First-principles data

r2SCAN+U predicts that TaMo2O6 (tantalum molybdenum oxide) (P42nm) has an electrons per atom (filled shells, Ta 5d) of 2.3, a band centre from the valence band top (filled shells, Ta 5d) of -5.61 eV, an electrons per atom (filled shells, Mo 4d) of 3.9, a band centre from the valence band top (filled shells, Mo 4d) of -3.53 eV, an electrons per atom (filled shells, O 2p) of 4.9 and a band centre from the valence band top (filled shells, O 2p) of -4.41 eV.
DFT (r2SCAN) predicts that La4Ni2Rh (Fdd2) has an electrons per atom (filled shells, La 5d) of 2.2, a band centre from the Fermi level (filled shells, La 5d) of -2.03 eV, an electrons per atom (filled shells, La 4f) of 0.2, a band centre from the Fermi level (filled shells, La 4f) of -1.77 eV, an electrons per atom (filled shells, Ni 3d) of 8.9 and a band centre from the Fermi level (filled shells, Ni 3d) of -1.96 eV.
r2SCAN+rVV10 gives C4H16Cl6N2Ti (Pnnm) an electrons per atom (filled shells, C 2p) of 3.1, a band centre from the valence band top (filled shells, C 2p) of -4.44 eV, an electrons per atom (filled shells, Cl 3p) of 5.5 and a band centre from the valence band top (filled shells, Cl 3p) of -1.33 eV.
r2SCAN+rVV10 predicts that C16H12O10 (P-1) has an electrons per atom (filled shells, C 2p) of 2.5, a band centre from the valence band top (filled shells, C 2p) of -5.28 eV, an electrons per atom (filled shells, H 1s) of 0.5, a band centre from the valence band top (filled shells, H 1s) of -6.68 eV, an electrons per atom (filled shells, O 2p) of 4.6 and a band centre from the valence band top (filled shells, O 2p) of -4.29 eV.
DFT (r2SCAN) gives intermetallic Y2ZrIn3 (P4/mmm) an electrons per atom (filled shells, In 5p) of 2.2 and a band centre from the Fermi level (filled shells, In 5p) of -2.36 eV.
r2SCAN+U predicts that La4Co3O9 (lanthanum cobalt oxide) (Pnma) has an electrons per atom (filled shells, La 5d) of 1.2, a band centre from the valence band top (filled shells, La 5d) of -3.61 eV, an electrons per atom (filled shells, La 4f) of 0.2, a band centre from the valence band top (filled shells, La 4f) of -2.65 eV, an electrons per atom (filled shells, Co 3d) of 7.2 and a band centre from the valence band top (filled shells, Co 3d) of -2.89 eV.
DFT (r2SCAN) predicts that IrSbAs (P21/c) has an electrons per atom (filled shells, Ir 5d) of 8.0, a band centre from the valence band top (filled shells, Ir 5d) of -3.28 eV, an electrons per atom (filled shells, Sb 5s) of 1.6, a band centre from the valence band top (filled shells, Sb 5s) of -9.80 eV, an electrons per atom (filled shells, Sb 5p) of 3.1 and a band centre from the valence band top (filled shells, Sb 5p) of -3.87 eV.
DFT (r2SCAN) predicts that SrLa2P2N6 (P-1) has an electrons per atom (filled shells, La 5d) of 1.3, a band centre from the valence band top (filled shells, La 5d) of -3.00 eV, an electrons per atom (filled shells, La 4f) of 0.2, a band centre from the valence band top (filled shells, La 4f) of -1.95 eV, an electrons per atom (filled shells, P 3p) of 1.5 and a band centre from the valence band top (filled shells, P 3p) of -4.59 eV.
r2SCAN+rVV10 predicts that C6H8CdClO3P (C2/c) has an electrons per atom (filled shells, P 3p) of 1.7, a band centre from the valence band top (filled shells, P 3p) of -5.71 eV, an electrons per atom (filled shells, O 2p) of 5.1, a band centre from the valence band top (filled shells, O 2p) of -3.68 eV, an electrons per atom (filled shells, Cl 3p) of 5.7 and a band centre from the valence band top (filled shells, Cl 3p) of -1.73 eV.
DFT (r2SCAN) predicts that intermetallic Fe2Ni5Cu (I4/mmm) has an electrons per atom (filled shells, Fe 3d) of 6.6, a band centre from the Fermi level (filled shells, Fe 3d) of -3.77 eV, an electrons per atom (filled shells, Ni 3d) of 8.8, a band centre from the Fermi level (filled shells, Ni 3d) of -2.37 eV, an electrons per atom (filled shells, Cu 3d) of 9.7 and a band centre from the Fermi level (filled shells, Cu 3d) of -3.40 eV.
DFT (r2SCAN) predicts that NaMgScF6 (sodium magnesium scandium fluoride) (P-31c) has an electrons per atom (filled shells, Sc 3d) of 1.0, a band centre from the valence band top (filled shells, Sc 3d) of -1.84 eV, an electrons per atom (filled shells, F 2p) of 5.7 and a band centre from the valence band top (filled shells, F 2p) of -1.11 eV.
DFT (r2SCAN) gives intermetallic Sm6Co2Ga (Immm) an electrons per atom (filled shells, Sm 5d) of 2.2, a band centre from the Fermi level (filled shells, Sm 5d) of -1.46 eV, an electrons per atom (filled shells, Co 3d) of 7.9, a band centre from the Fermi level (filled shells, Co 3d) of -1.72 eV, an electrons per atom (filled shells, Ga 4s) of 1.2 and a band centre from the Fermi level (filled shells, Ga 4s) of -6.09 eV.
DFT (r2SCAN) gives zinc orthostannate (Zn2SnO4) (Cmmm) an electrons per atom (filled shells, Zn 3d) of 9.9, a band centre from the valence band top (filled shells, Zn 3d) of -4.62 eV, an electrons per atom (filled shells, Sn 5s) of 0.6, a band centre from the valence band top (filled shells, Sn 5s) of -6.90 eV, an electrons per atom (filled shells, Sn 5p) of 0.9 and a band centre from the valence band top (filled shells, Sn 5p) of -4.43 eV.
r2SCAN+U gives tetragonal V2O(PO4) an electrons per atom (filled shells, V 3d) of 3.3, a band centre from the Fermi level (filled shells, V 3d) of -2.20 eV, an electrons per atom (filled shells, P 3p) of 1.0, a band centre from the Fermi level (filled shells, P 3p) of -8.52 eV, an electrons per atom (filled shells, O 2p) of 5.1 and a band centre from the Fermi level (filled shells, O 2p) of -5.88 eV.
DFT (r2SCAN) gives Dy2GeO5 (C2/c) an electrons per atom (filled shells, O 2p) of 5.0 and a band centre from the valence band top (filled shells, O 2p) of -1.78 eV.
r2SCAN+U predicts that Li3Fe2HP4O14 (P-1) has an electrons per atom (filled shells, Fe 3d) of 6.2, a band centre from the valence band top (filled shells, Fe 3d) of -3.21 eV, an electrons per atom (filled shells, H 1s) of 0.4, a band centre from the valence band top (filled shells, H 1s) of -8.86 eV, an electrons per atom (filled shells, P 3p) of 1.1 and a band centre from the valence band top (filled shells, P 3p) of -6.58 eV.
DFT (r2SCAN) gives Ti3RhC (Imma) an electrons per atom (filled shells, Ti 3d) of 2.8, a band centre from the Fermi level (filled shells, Ti 3d) of -2.02 eV, an electrons per atom (filled shells, Rh 4d) of 8.3, a band centre from the Fermi level (filled shells, Rh 4d) of -2.77 eV, an electrons per atom (filled shells, C 2p) of 3.5 and a band centre from the Fermi level (filled shells, C 2p) of -3.40 eV.
DFT (r2SCAN) gives intermetallic Ca8NiAu2 (C2/m) an electrons per atom (filled shells, Ni 3d) of 9.2, a band centre from the Fermi level (filled shells, Ni 3d) of -1.71 eV, an electrons per atom (filled shells, Au 5d) of 9.9 and a band centre from the Fermi level (filled shells, Au 5d) of -4.95 eV.
DFT (r2SCAN) gives intermetallic Ba6Pd2AgAu (R3) an electrons per atom (filled shells, Ba 5p) of 6.0, a band centre from the Fermi level (filled shells, Ba 5p) of -14.32 eV, an electrons per atom (filled shells, Pd 4d) of 9.7, a band centre from the Fermi level (filled shells, Pd 4d) of -2.75 eV, an electrons per atom (filled shells, Ag 4d) of 9.9 and a band centre from the Fermi level (filled shells, Ag 4d) of -5.09 eV.
DFT (r2SCAN) gives intermetallic TiNbZn (Fmm2) an electrons per atom (filled shells, Ti 3d) of 3.0, a band centre from the Fermi level (filled shells, Ti 3d) of -1.38 eV, an electrons per atom (filled shells, Nb 4d) of 4.5, a band centre from the Fermi level (filled shells, Nb 4d) of -1.83 eV, an electrons per atom (filled shells, Zn 3d) of 9.9 and a band centre from the Fermi level (filled shells, Zn 3d) of -7.30 eV.
r2SCAN+rVV10 predicts that C6H4O4N2·2H2O (P-1) has an electrons per atom (filled shells, N 2p) of 3.4 and a band centre from the valence band top (filled shells, N 2p) of -3.72 eV.
DFT (r2SCAN) gives Nb2Cr3Si3 (Amm2) an electrons per atom (filled shells, Nb 4d) of 4.4, a band centre from the Fermi level (filled shells, Nb 4d) of -2.53 eV, an electrons per atom (filled shells, Cr 3d) of 5.2, a band centre from the Fermi level (filled shells, Cr 3d) of -2.27 eV, an electrons per atom (filled shells, Si 3p) of 2.9 and a band centre from the Fermi level (filled shells, Si 3p) of -3.97 eV.
DFT (r2SCAN) gives intermetallic La2CuSn (P21/m) an electrons per atom (filled shells, Sn 5s) of 1.4, a band centre from the Fermi level (filled shells, Sn 5s) of -7.28 eV, an electrons per atom (filled shells, Sn 5p) of 3.1 and a band centre from the Fermi level (filled shells, Sn 5p) of -1.82 eV.
r2SCAN+rVV10 gives BiSb7 (Pm) an electrons per atom (filled shells, Sb 5p) of 3.2 and a band centre from the Fermi level (filled shells, Sb 5p) of -3.39 eV.